Computed values

Task: estimate the HISS result for FeCo2InGa3 (C2/m).
Answer: calculated energy band gap 0.00 eV

Q: What does RS-DDH give for Ni1 O3 Pt1 (R3̄, no. 148)?
A: The calculated energy band gap is 2.59 eV.